Computed values

1. monoclinic PtNi2(010) surface [C2/m], 7.3 Å film: PET-OMat-S (machine-learned potential) surface energy 2.18 J/m^2
2. MgSc2O [R3m], (11-20) surface, 6.4 Å film: HSE06 (remark: doubtful: it includes the strain energy of another functional's geometry) surface energy 1.08 J/m^2
3. orthorhombic Nb2B3(001) surface [Cmcm], 7.8 Å film: HSE06 (remark: doubtful: it includes the strain energy of another functional's geometry) surface energy 3.29 J/m^2
4. tetragonal V8Ni(100) surface [I4/mmm], 8.7 Å film: MEAM (force field) surface energy 2.59 J/m^2
5. orthorhombic NaSr3Sb2H(100) surface [Immm], 9.4 Å film: r2SCAN surface energy 0.84 J/m^2
6. Y2Pd2In [P4/mbm], (100) surface, 3.8 Å film: r2SCAN surface energy 1.37 J/m^2
7. BaPb4Se5 [Immm], (010) surface, 12.4 Å film: BEEF-vdW (remark: doubtful: it includes the strain energy of another functional's geometry) surface energy 0.26 J/m^2
8. SrPo [Fm-3m], (110) surface, 11.9 Å film: rev-vdW-DF2 (remark: doubtful: it includes the strain energy of another functional's geometry) surface energy 0.67 J/m^2
9. orthorhombic MgZnS2(100) surface [Pnma], 9.4 Å film: LDA (remark: doubtful: it includes the strain energy of another functional's geometry) surface energy 0.47 J/m^2
10. cubic RuSeTe(001) surface [P213], 12.3 Å film: HISS (remark: doubtful: it includes the strain energy of another functional's geometry) surface energy 1.01 J/m^2
11. tetragonal ScHf4N4(001) surface [I4/m], 4.5 Å film: r2SCAN surface energy 1.68 J/m^2
12. hexagonal LaAg3Zn2(10-10) surface [P63/mmc], 11.8 Å film: vdW-DF-C09 (remark: doubtful: it includes the strain energy of another functional's geometry) surface energy 1.50 J/m^2
13. tetragonal NbAu4(110) surface [I4/m], 9.0 Å film: r2SCAN surface energy 1.18 J/m^2
14. cubic RbKNaSb(110) surface [F-43m], 11.5 Å film: HSE06 surface energy 0.26 J/m^2
15. rhombohedral Co4ZnGa3(11-20) surface [R-3m], 10.0 Å film: MACE-MPA-0 (machine-learned potential) surface energy 1.61 J/m^2
16. orthorhombic NbMo4(010) surface [Fmmm], 6.7 Å film: r2SCAN surface energy 2.97 J/m^2
17. hexagonal Pd6Ge2As(10-10) surface [P-62m], 11.9 Å film: r2SCAN surface energy 1.37 J/m^2
18. Pb3CdSeTe3 [Cm], (010) surface, 4.4 Å film: HISS (remark: doubtful: it includes the strain energy of another functional's geometry) surface energy 0.15 J/m^2
19. PdPtSb2 [P-3m1], (10-10) surface, 3.6 Å film: LDA (remark: doubtful: it includes the strain energy of another functional's geometry) surface energy 0.88 J/m^2
20. SrPtZn [P-6m2], (11-20) surface, 6.5 Å film: r2SCAN surface energy 0.95 J/m^2
21. monoclinic ZrTiGeSi3(100) surface [C2], 6.5 Å film: r2SCAN surface energy 1.64 J/m^2
22. orthorhombic Hf2Au8Zn(001) surface [Immm], 12.7 Å film: r2SCAN surface energy 1.43 J/m^2
23. orthorhombic Mg2InBi(100) surface [Pmmn], 10.6 Å film: PBEsol (remark: doubtful: the cells may differ in a second way, such as a distortion that only some of them made, so their differences needn't come from the stated change) surface energy 0.39 J/m^2
24. tetragonal Y3CuZn2(101) surface [P4/mmm], 6.6 Å film: HSE06 (remark: doubtful: it includes the strain energy of another functional's geometry) surface energy 1.32 J/m^2
25. monoclinic Bi3TeSe3(010) surface [P21/m], 4.0 Å film: r2SCAN surface energy 0.18 J/m^2
26. orthorhombic TlF(010) surface [Pmmn], 8.9 Å film: SevenNet-0 (machine-learned potential) surface energy 0.16 J/m^2
27. orthorhombic CoFe(010) surface [Cmme], 5.9 Å film: EAM (force field) surface energy 1.76 J/m^2
28. trigonal Mg6PtAg2(10-11) surface [P-3m1], 3.7 Å film: SevenNet-l3i5 (machine-learned potential) surface energy 0.73 J/m^2
29. hexagonal Ga2AlSb3(10-10) surface [P63mc], 3.7 Å film: PET-MAD-S 1.6 (machine-learned potential) surface energy 0.44 J/m^2
30. GdCuOSe [P4/nmm], (100) surface, 3.9 Å film: LDA+U+SOC (remark: doubtful: it includes the strain energy of another functional's geometry) surface energy 0.90 J/m^2
31. AgSbSe [Pnma], (010) surface, 6.4 Å film: PBEsol surface energy 0.25 J/m^2
32. TiIrZn2 [F-43m], (110) surface, 6.5 Å film: r2SCAN (remark: doubtful: the cell's symmetry or starting geometry may have kept it from a lower structure) surface energy 1.69 J/m^2